{"formula": "InGaP2", "sg": "Cm", "xc": "GGA-PBEsol", "length of lattice vector a [Å]": 13.26, "cell parameter along the b axis [Å]": 3.990, "cell length c [Å]": 11.34, "volumetric mass density [g/cc]": 4.526, "average nearest-neighbor distance [Å]": 2.399, "conventional unit cell angle β [deg]": 115.3}
{"formula": "BaSrTi2O6", "sg": "P4/mmm", "xc": "GGA-PBE", "length of lattice vector a [Å]": 3.988, "cell length c [Å]": 7.972, "volumetric mass density [g/cc]": 5.457, "average nearest-neighbor distance [Å]": 2.146, "minimum pair distance r_min around Ti sites [Å]": 1.951}